[r2SCAN meta-GGA] (21-32) twin boundary in TaN of WC structure type (remark: not checked against measurements): ideal work of separation referenced to relaxed pristine surfaces = 3.62 J/m², bulk work of separation W_sep for the same planes as the GB = 6.99 J/m²
[r2SCAN meta-GGA] Σ59 (3 3 10)[1-10] symmetric tilt grain boundary in bcc Ta (remark: not checked against measurements; may depend on the cell's size): ideal work of separation referenced to relaxed pristine surfaces = 4.49 J/m²
[r2SCAN meta-GGA] Σ11 (77-1)/(-5-57)[1-10] asymmetric tilt grain boundary in rock-salt TiN (remark: not checked against measurements): ideal work of separation referenced to relaxed pristine surfaces = 3.84 J/m², bulk work of separation W_sep for the same planes as the GB = 6.29 J/m²
[r2SCAN meta-GGA] Σ83 [1-10]/(119) STGB of an fcc silver bicrystal (remark: not checked against measurements; a lower structure may exist; may depend on the cell's size): ideal work of separation referenced to relaxed pristine surfaces = 1.67 J/m²
[r2SCAN meta-GGA] Σ27 (115)[1-10] symmetric tilt grain boundary in diamond-cubic C (remark: not checked against measurements; a lower structure may exist): ideal work of separation referenced to relaxed pristine surfaces = 11.73 J/m²
[r2SCAN meta-GGA] the Σ73 (830)[001] symmetric tilt grain boundary in fcc Rh (remark: not checked against measurements): ideal work of separation referenced to relaxed pristine surfaces = 4.00 J/m², bulk work of separation W_sep for the same planes as the GB = 5.60 J/m²
[r2SCAN meta-GGA] (31-43) twinning boundary in the WC-type phase of WC (remark: not checked against measurements): ideal work of separation referenced to relaxed pristine surfaces = 5.01 J/m², bulk work of separation W_sep for the same planes as the GB = 8.62 J/m²
[r2SCAN meta-GGA] (21-34) twin boundary in hcp Zr (remark: not checked against measurements; r2SCAN puts another bulk phase lower; may depend on the cell's size; the boundary is a wide layer): ideal work of separation referenced to relaxed pristine surfaces = 3.11 J/m²
[r2SCAN meta-GGA] Σ = 57 (227)/[1-10] symmetrical tilt boundary in BCC tungsten (remark: not checked against measurements): ideal work of separation referenced to relaxed pristine surfaces = 5.26 J/m², bulk work of separation W_sep for the same planes as the GB = 8.05 J/m²
[r2SCAN meta-GGA] the Σ37 (610)[001] symmetric tilt grain boundary in rock-salt MgO (remark: not checked against measurements): ideal work of separation referenced to relaxed pristine surfaces = 1.05 J/m², bulk work of separation W_sep for the same planes as the GB = 2.69 J/m²
[r2SCAN meta-GGA] Σ79 (10 7 3)[-111] symmetric tilt grain boundary in bcc Mo (remark: not checked against measurements): ideal work of separation referenced to relaxed pristine surfaces = 4.38 J/m², bulk work of separation W_sep for the same planes as the GB = 6.49 J/m²
[r2SCAN meta-GGA] Σ3 (55-1)//(117) asymmetric [1-10] tilt boundary of a rock-salt ZrN bicrystal (remark: not checked against measurements; a lower structure may exist): ideal work of separation referenced to relaxed pristine surfaces = 3.11 J/m²
[r2SCAN meta-GGA] Σ3 [1-10] asymmetric tilt grain boundary with boundary planes (110) and (114) in bcc Fe (remark: not checked against measurements; r2SCAN probably overstates its magnetism; a lower structure may exist): ideal work of separation referenced to relaxed pristine surfaces = 3.96 J/m²
[r2SCAN meta-GGA] β-Sn (314) twin boundary (remark: not checked against measurements; r2SCAN puts another bulk phase lower; a lower structure may exist; may depend on the cell's size): ideal work of separation referenced to relaxed pristine surfaces = 0.68 J/m²
[r2SCAN meta-GGA] Σ29 (520)[001] symmetric tilt grain boundary in fluorite CoSi2 (remark: not checked against measurements; may include another fault beside the boundary; a lower structure may exist): ideal work of separation referenced to relaxed pristine surfaces = 3.39 J/m²
[r2SCAN meta-GGA] Σ37 (610)[001] symmetric tilt grain boundary in diamond-cubic Si (remark: not checked against measurements): ideal work of separation referenced to relaxed pristine surfaces = 2.41 J/m², bulk work of separation W_sep for the same planes as the GB = 3.16 J/m²